With rev-vdW-DF2, we obtain for the reaction N2H4* → NH2NH* + H* on Ru(10-15) precovered with 8.9 O per nm² (1.35 nm² cell) (remark: not checked against measurements; the layer rearranges into a higher form than its reference, and a lower one may exist; the search may have missed a lower arrangement of the layer) a reaction energy E$_{rxn}$, non-interacting separate adsorbates of 0.60 eV.

Calculations on Rh-substituted W(110) (one host atom replaced in the top layer) with r²SCAN+rVV10 on rescaled rev-vdW-DF2 geometries (remark: the same calculation in rev-vdW-DF2 missed its lab check on pure metals) yield a substitution energy of Rh for W relative to bulk Rh and bulk W of -0.38 eV and a ΔE$_{seg}$ (this site minus the equivalent site at 4.4 Å depth) of -1.34 eV.

Calculations on Pt on Si's site next to S on Si's site in diamond cubic Si (space group Fd-3m) (net spin 1 μB at charge +1 and 2 μB at charge 0) with HSE06 (remark: the spin is unsure; such energies were too low in their lab check) yield a vertical transition energy for radiative electron capture, initial charge state +1 of 0.33 eV, a vertical optical ionization energy, electron to the conduction band, initial charge state 0 of 0.57 eV, a vertical emission energy for radiative capture of a hole by the defect in charge state 0 of 0.57 eV and a vertical excitation energy from the VBM to the defect level, initial charge state +1 of 0.81 eV.

Calculations on the reaction Al(acac)(CH3)* → Al(CH3)* + acac* on Al/Cu-terminated θ-CuAl2(101) (acac: acetylacetonate) with RPBE//rev-vdW-DF2 (remark: this method puts whole depositions too far uphill) yield a reaction energy E$_{rxn}$, non-interacting separate adsorbates of 0.19 eV.

With r²SCAN+rVV10, we obtain for one Ta atom on free-standing pristine monolayer 1H-WSe2, at 6% biaxial tension (remark: not checked against measurements) a ΔE‡ for passage through the sheet from the most stable site of 4.84 eV.

Calculations on the gas-phase abstraction Sc(N(CH3)2)3 + NH2 → Sc(CH3NCH2)(N(CH3)2)2 + NH3 with ωB97M-V//ωB97X-D3(BJ) yield a ratio of the Eckart tunneling-corrected to the uncorrected rate constant for the highest TS at 100 °C of 1, a ratio of the Eckart tunneling-corrected to the uncorrected rate constant for the highest TS at 200 °C of 1, a ratio of the Eckart tunneling-corrected to the uncorrected rate constant for the highest TS at 300 °C of 1 and a ratio of the Eckart tunneling-corrected to the uncorrected rate constant for the highest TS at 400 °C of 1.

Calculations on an intermediate formed when WBr5 undergoes gas-phase ligand exchange with AlCl3 to yield WBr4Cl and AlBrCl2 (doublet, with both the old and the new bonds) with ωB97X-D3(BJ) yield an entropy relative to the separated reactants at 298 K and 1 bar of -181.8 J/(mol K), a Hirshfeld fragment charge (first reactant) of 0.16 e and an α minus β electron population on the first reactant's atoms of 0.97.

With binary-encounter-Bethe (BEB) theory on G0W0 levels//ωB97X-D3(BJ), we obtain for gaseous GaH2(hmds) (name: (bis(trimethylsilyl)amido)dihydridogallium) (remark: not checked against measurements) a total electron-impact ionization cross section at 70 eV of 32.2 Å², a total electron-impact ionization cross section at 100 eV of 31.0 Å², a total electron-impact ionization cross section at 200 eV of 24.2 Å², a total electron-impact ionization cross section at 500 eV of 14.2 Å² and a total electron-impact ionization cross section at 1000 eV of 8.63 Å².

Calculations on cyclo[CH(SiH$_2$)CHCHCHCH](ads) → cyclo[CH(SiH)CHCHCHCH](ads) + H(ads) on Si/Ti-terminated TiSi$_2$(131) (C54 structure, axes a < b < c) with harmonic transition-state theory on optB88-vdW//rev-vdW-DF2 (remark: the same calculation in rev-vdW-DF2 missed its lab check on barriers; an adsorbate has partly split) yield a log10 of the forward rate constant in s⁻¹ at 200 °C of 8.8, a log10 of the forward rate constant in s⁻¹ at 300 °C of 9.6 and a log10 of the forward rate constant in s⁻¹ at 400 °C of 10.1.

With r²SCAN+rVV10, we obtain for aniline adsorbed on bare tetragonal W2N(001), of the β-Mo2N type (molecular adsorption, coverage 0.68 nm⁻²) (remark: the surface is metastable, as it has a lower form) a distortion energy of the surface on adsorption of 0.57 eV, an adsorbate strain energy (distortion/interaction analysis) of 2.42 eV, an interaction energy of the deformed adsorbate and surface of -6.51 eV and a ΔE$_c$,nl on adsorption (nonlocal dispersion term) of -0.75 eV.

Calculations on a $\mathrm{Pt_{Ga}}$ center in 3C-gallium phosphide (charge -2, spin 1/2, about Cs symmetry, nucleus: P with 4 Ga at 2.36 to 2.38 Å, 6.03 Å from the atom with the most spin) with PBEsol on HSE06 geometries (remark: the isotropic part lacks core polarization; in a test radical the isotropic part was over 25% off the all-electron value) yield an A$_{iso}$(³¹P) of 38.7 MHz and an anisotropic part of the ³¹P hyperfine tensor, (A∥ − a$_{iso}$)/2 of 5.41 MHz.

Calculations on the reaction Ir(EtCp)(chd)* → Ir(cyclo[CH2CHCHCHCHCH])(EtCp)* + H* on Ir(211) precovered with 7.7 O per nm² (1.82 nm² cell, chd: 1,3-cyclohexadiene) with harmonic transition-state theory on RPBE//rev-vdW-DF2 (remark: a lower path may have been missed; may be too fast, as any rise to the separated fragments isn't counted) yield a log10 of the reactive sticking probability at 300 °C, assuming no blocking by the layer of -29.0.